{"compound": "caesium trivanadate", "space_group": "P21/m, No. 11", "system": "p-type transport", "method": "r2SCAN with spin–orbit coupling", "remark": "The holes are so heavy that they may hop rather than move in bands, which the calculation assumes", "thermoelectric power (TEP) at 900 K with doping of 1e+18 per cubic centimetre [uV/K]": 838, "thermoelectric power (TEP) at 900 K with doping of 1e+19 per cubic centimetre [uV/K]": 640, "thermoelectric power (TEP) at 900 K with doping of 1e+20 per cubic centimetre [uV/K]": 441, "thermoelectric power (TEP) at 900 K with doping of 1e+21 per cubic centimetre [uV/K]": 242}
{"compound": "Nb3S5", "space_group": "P1, No. 1", "system": "conduction electrons", "method": "HSE06 with spin–orbit coupling", "thermoelectric power (TEP) at 900 K with doping of 1e+18 per cubic centimetre [uV/K]": 32, "thermoelectric power (TEP) at 900 K with doping of 1e+19 per cubic centimetre [uV/K]": 29, "thermoelectric power (TEP) at 900 K with doping of 1e+20 per cubic centimetre [uV/K]": -3, "thermoelectric power (TEP) at 900 K with doping of 1e+21 per cubic centimetre [uV/K]": -61}
{"compound": "HgZnS2", "space_group": "Cm, No. 8", "system": "conduction electrons", "method": "HSE06 with spin–orbit coupling", "thermoelectric power (TEP) at 900 K with doping of 1e+18 per cubic centimetre [uV/K]": -396, "thermoelectric power (TEP) at 900 K with doping of 1e+19 per cubic centimetre [uV/K]": -209, "thermoelectric power (TEP) at 900 K with doping of 1e+20 per cubic centimetre [uV/K]": -74}
{"compound": "BaLaAgSeS2", "space_group": "Cmcm, No. 63", "system": "p-type transport", "method": "HSE06 with spin–orbit coupling", "thermoelectric power (TEP) at 900 K with doping of 1e+18 per cubic centimetre [uV/K]": 694, "thermoelectric power (TEP) at 900 K with doping of 1e+19 per cubic centimetre [uV/K]": 496, "thermoelectric power (TEP) at 900 K with doping of 1e+20 per cubic centimetre [uV/K]": 304, "thermoelectric power (TEP) at 900 K with doping of 1e+21 per cubic centimetre [uV/K]": 135}
{"compound": "RhSbO4", "space_group": "I41md, No. 109", "system": "p-type transport", "method": "r2SCAN with spin–orbit coupling", "remark": "The undoped crystal's own electrons and holes change the coefficient by 10 μV/K or more up to 10¹⁸ per cm³ at 600 K and up to 10²⁰ at 900 K, and the second set's often at heavier doping and lower temperature too. Those values, of which some even have their sign reversed, hang on the gap, and on giving electrons and holes the same relaxation time. r2SCAN usually makes a gap too narrow. HSE06 gives these bands a gap of 1.98 eV", "thermoelectric power (TEP) at 900 K with doping of 1e+18 per cubic centimetre [uV/K]": -371, "thermoelectric power (TEP) at 900 K with doping of 1e+19 per cubic centimetre [uV/K]": -26, "thermoelectric power (TEP) at 900 K with doping of 1e+20 per cubic centimetre [uV/K]": 428, "thermoelectric power (TEP) at 900 K with doping of 1e+21 per cubic centimetre [uV/K]": 248}
{"compound": "Tb2MgGe2", "space_group": "P4/mbm, No. 127", "system": "conduction electrons", "method": "r2SCAN with spin–orbit coupling", "remark": "The undoped crystal's own electrons and holes change the coefficient by 10 μV/K or more up to 10²¹ per cm³ at 300 K, up to 10²¹ at 600 K and up to 10²¹ at 900 K, and the second set's often at heavier doping and lower temperature too. Those values, of which some even have their sign reversed, hang on the overlap, and on giving electrons and holes the same relaxation time. r2SCAN can close a real gap. In the DFT code and without spin-orbit coupling, HSE06 gives these bands no gap", "thermoelectric power (TEP) at 900 K with doping of 1e+18 per cubic centimetre [uV/K]": 6, "thermoelectric power (TEP) at 900 K with doping of 1e+19 per cubic centimetre [uV/K]": 6, "thermoelectric power (TEP) at 900 K with doping of 1e+20 per cubic centimetre [uV/K]": 6, "thermoelectric power (TEP) at 900 K with doping of 1e+21 per cubic centimetre [uV/K]": 7}
{"compound": "silver metatitanate", "space_group": "C2/c, No. 15", "system": "p-type transport", "method": "HSE06 with spin–orbit coupling", "thermoelectric power (TEP) at 900 K with doping of 1e+18 per cubic centimetre [uV/K]": 799, "thermoelectric power (TEP) at 900 K with doping of 1e+19 per cubic centimetre [uV/K]": 601, "thermoelectric power (TEP) at 900 K with doping of 1e+20 per cubic centimetre [uV/K]": 403, "thermoelectric power (TEP) at 900 K with doping of 1e+21 per cubic centimetre [uV/K]": 207}
{"compound": "TeSeO", "space_group": "P21/m, No. 11", "system": "conduction electrons", "method": "HSE06 with spin–orbit coupling", "thermoelectric power (TEP) at 900 K with doping of 1e+18 per cubic centimetre [uV/K]": -616, "thermoelectric power (TEP) at 900 K with doping of 1e+19 per cubic centimetre [uV/K]": -420, "thermoelectric power (TEP) at 900 K with doping of 1e+20 per cubic centimetre [uV/K]": -235, "thermoelectric power (TEP) at 900 K with doping of 1e+21 per cubic centimetre [uV/K]": -111}